We ran DFT (LDA) on the (11-20) surface of HfZr (P-6m2) (6.4 Å film) (remark: doubtful) and found that its mean density of states in a window of roughly ±0.2 eV centred on E_F is 1.155 states/eV per atom. When NbWSe4 (#187) is calculated with r2SCAN+rVV10, the unit-cell edge length a is 3.380 Å and the c is 13.00 Å. When a two-dimensional (2D) nanosheet of ordered Sn0.5Ge0.5F2 (#4) (2 layers) is calculated with PET-MAD-S 1.6 (machine-learned potential) (remark: doubtful: it includes the strain energy of another functional's geometry), the cleaving energy is 0.18 J/m². When a P substitutional on Te (P_Te) in wurtzite magnesium telluride (#186) (1 in 18) is calculated with DFT-HSE06, the computed widest band gap in the vicinity of the Fermi level is 2.931 eV, the computed HOMO-LUMO gap is 0.170 eV, the total magnetization of the cell is 1 μB and the maximum atom-resolved spin moment is 0.159 μB. In the lab, undoped MgTe (β, wurtzite, P63mc) shows a band gap of 3.49 eV (direct).